rSCAN predicts that GeSiO4 in Cmmm, #65 (remark: doubtful: it includes the strain energy of another functional's geometry) has an energy of formation of -2.39 eV/atom.
PBE+D3(BJ) predicts that Mo3VS8 in Pmm2, #25 (biaxially strained by +1% in the (010) plane) has a lattice constant a of 3.179 Å, a lattice constant b of 11.82 Å, a lattice constant c of 5.515 Å, a density of 4.768 g/cm³, a mean distance to the nearest neighbour of 2.381 Å and a shortest distance from V to its first shell of neighbours of 2.346 Å.
optB88-vdW gives phosphorus pentaselenide in Fdd2, #43 ((100) biaxial strain, ε_∥ = +2.4%, ε_⊥ = 0) an energy relative to the unstrained cell of 2.386 meV/atom and a mean in-plane stress, positive in tension of 0.501 GPa.
DFT (PBE) gives B2 VRu in Pm-3m a density of states within about 0.2 eV of the Fermi level of 1.641 states/eV per atom, a mean Fermi velocity of 2.952 10⁵ m/s, a Drude plasma energy (mean over directions) of 5.821 eV and a resistivity times mean free path, ρλ (mean over directions) of 5.149 10⁻¹⁶ Ω m².